DFT results

amorphous oxide of In and Zn in the atomic ratio 1:5, In atom (with a share of the trapped electrons; neighbours O at 2.13, 2.14, 2.17 and 2.20 Å; nearest metal Zn at 2.68 Å; 2.29 Å from the defect) at an O vacancy (charge 0; the missing O was bonded to 1 In and 4 Zn; nearest metals Zn at 1.7 Å, Zn at 1.7 Å, In at 2.3 Å, Zn at 2.3 Å and Zn at 2.4 Å) by LAK ΔSCF on r2SCAN geometries (remark: not checked against measurements; a learned potential made the glass; it may ionize in a larger cell) → In 3d binding energy relative to the average for indium in the defect-free film -0.32 eV
amorphous InGaZnO₄ with a low mass density of 5.24 g cm⁻³, In atom (neighbours O at 2.05, 2.05, 2.06, 2.21 and 2.30 Å; nearest metal Zn at 3.12 Å; 2.61 Å from the defect) at interstitial H (charge +1; as a hydroxyl; nearest metals In at 2.6 Å, In at 2.7 Å, In at 2.7 Å, Zn at 2.7 Å and Zn at 3.6 Å) by r2SCAN ΔSCF (remark: not checked against measurements; a learned potential made the glass; without the cell's charged background, about 0.2 eV higher per unit of positive charge) → In 3d binding energy relative to the average for indium in the defect-free film 0.10 eV
In-Ga-Zn oxide (amorphous, 3:1:2 metal atomic ratio), In atom (neighbours O at 2.08, 2.13, 2.27, 2.29 and 2.32 Å; H at 1.95 Å; nearest metal Zn at 3.18 Å; 1.95 Å from the defect) at an O vacancy holding one H (charge +1; as H on metal; the missing O was bonded to 4 In; nearest metals In at 2.1 Å, In at 2.3 Å, In at 2.3 Å, In at 2.5 Å and Ga at 3.5 Å) by r2SCAN ΔSCF (remark: not checked against measurements; a learned potential made the glass; without the cell's charged background, about 0.2 eV higher per unit of positive charge) → In 3d binding energy relative to the average for indium in the defect-free film 0.27 eV
In-Ga-Zn oxide (amorphous, 10:1:1 metal atomic ratio), In atom (neighbours O at 2.06, 2.11, 2.12, 2.16 and 2.28 Å; nearest metal In at 3.09 Å), quenched, defect-free, sample ID 1 by LAK ΔSCF on r2SCAN geometries (remark: not checked against measurements; a learned potential made the glass) → In 3d binding energy relative to the average for indium in the defect-free film 0.06 eV